According to r2SCAN+rVV10, the reaction InMe3 → InMe2* + Me* (InMe3 = trimethylindium) at a full inhibitor layer of aniline (bound by aniline → C6H6N* + ½ H2; 4.5 per nm²), less one molecule per cell, on clean TiN(100) surface (in-plane cell area 1.78 nm²) (remark: its electronic state is in doubt) has a Bader charge of the reacting In atom at the transition state of 0.96 e and a Bader charge of the reacting C atom at the transition state of -0.56 e.